First-principles data

## ZrGeSi (Fdd2)
PBE results
volume per atom: 17 Å³/atom